crystal; symmetry; system; functional; remark; result
initially unpassivated ruthenium (101̄0) surface with nitrogen adsorbed to an areal density of 6.5 atoms/nm²; -; reaction 1/2 N2(g) → N(surface), 0.92 nm^2 surface supercell; RPBE//r²SCAN+rVV10; "r2SCAN+rVV10 missed its lab check; r2SCAN+rVV10's magnetism here may be an artefact"; "mean reaction energy (from zero up to this coverage) -0.23 eV; mean reaction energy (from 4.4 per nm² up to this coverage) -0.01 eV"
wurtzite ZnO; P63mc; Br on O's site, charge +1; DFT (r2SCAN); -; "distance from Br to Zn (the 3 nearest Zn) 2.45 Å; stretching force constant between Br and Zn (the 3 nearest Zn) 3.7 eV/Å²; distance from Br to Zn (the 4th nearest Zn) 2.51 Å; stretching force constant between Br and Zn (the 4th nearest Zn) 2.8 eV/Å²"